At the HSE06+BSE level, Mg2ZnAs2 (P3m1) shows a median energy of optical excitations of 3.501 eV. At the MS2 level, LaYMnRh2 (Pmmm, no. 47) ((1,1) superlattice) shows a magnetic moment of 0.84 μB per atom. According to mBEEF, Y2ZnAl (P4/mmm, no. 123) has a density of electronic states g(E) within roughly 0.4 eV on either side of the Fermi level of 0.541 states/eV per atom. At the PBEsol level, ordered ReAl0.5Ga0.5Si (P21/m, no. 11) ((2,2) superlattice) (remark: doubtful: the gap is so narrow that the bands may be inverted) shows an effective mass of electrons of 0.52 m₀. According to PBEsol, IrAl2 (Fm-3m, no. 225) has a theoretical energy gap of 0.00 eV. At the HSE06 level, ordered Ba0.5Sr0.5Se2Te (P-4, no. 81) ((1,1) superlattice) shows a theoretical energy gap of 1.84 eV. According to HSE06, LaAuAlGa2 (Imm2, no. 44) has a density of electronic states g(E) within roughly 0.4 eV on either side of the Fermi level of 0.212 states/eV per atom. At the PBEsol level, ordered ZnS0.5Se0.5 (I-42d, no. 122) shows a hole eff. mass (directional harmonic avg.) of 0.361 m₀. At the MACE-MPA-0 (machine-learned potential) level, Pd3AuIn (C2/c, no. 15) shows a B_0 of 132 GPa. At the r2SCAN level, TaMoN (P4/nmm, no. 129) shows an E_form of -0.89 eV per atom. At the PBEsol level, ZrPt2Ga (P63/mmc, no. 194) shows a density of electronic states g(E) within roughly 0.4 eV on either side of the Fermi level of 0.434 states/eV per atom. According to AM05, 3R-CuAlO2 has an effective mass of electrons of 0.69 m₀. At the r2SCAN level, YCu2Ni2In (P-4m2, no. 115) ((2,2) superlattice) shows a volume of 14.9 Å³/atom. At the LDA level, CaLaCu2Si2Ge2 (Amm2, no. 38) ((1,1) superlattice) shows a density of electronic states g(E) within roughly 0.4 eV on either side of the Fermi level of 0.333 states/eV per atom. At the r2SCAN level, GdGa2 (P6/mmm, no. 191) shows a density of electronic states g(E) within roughly 0.4 eV on either side of the Fermi level of 0.369 states/eV per atom, a spin polarization near the Fermi level of -7.88 % and a maximum site-projected spin moment of 6.873 μB. According to PBEsol, In2S (Cmcm, no. 63) has a density of electronic states g(E) within roughly 0.4 eV on either side of the Fermi level of 0.268 states/eV per atom. At the PBEsol+DMFT level, CoNiSi (Pnma) shows a largest persistent d-electron local moment in the paramagnet of 0.258 μB, a maximum instantaneous local moment of a d shell of 1.384 μB and an effective mass enhancement of 1.474. According to r2SCAN, Fe4Pt6CoNi (P4/mmm) (1 + 1 superlattice) has a magnetic moment of 1.49 μB per atom. According to LDA, Cu3FeSe4 (P-43m, no. 215) has a volume of 19.1 Å³/atom. According to r2SCAN, Y2ScGaC (P4/mmm, no. 123) has a volume of 21.2 Å³/atom. At the PET-OMAD-S (machine-learned potential) level, BaCaCuZn4Ge3 (P-4m2, no. 115) ((2,2) superlattice) shows an E_form of -0.33 eV per atom. According to MS-PBEl, ordered Ba0.5Sr0.5AuSi (P-6m2, no. 187) ((1,1) superlattice) has a density of electronic states g(E) within roughly 0.4 eV on either side of the Fermi level of 0.567 states/eV per atom. At the PET-MAD-S 1.6 (machine-learned potential) level, ordered Sc2Sn0.5Ge0.5S (P2/m, no. 10) ((1,1) superlattice) (remark: doubtful: it relaxed to a cell whose proportions differ from the given one's by over 8%) shows a G_Hill of 40.65 GPa, a Hill-averaged Young's modulus of 103.6 GPa, a Poisson's ratio (Hill) of 0.274, a longitudinal sound velocity v_l (polycrystalline) of 5.414 km s⁻¹, an isotropic aggregate V_S of 3.022 km s⁻¹ and a Debye temperature Θ_D from the average sound velocity of 367.2 K. According to PBEsol, Nb2Mo5W5 (P2/m) (1 + 1 superlattice) has a volume of 15.8 Å³/atom.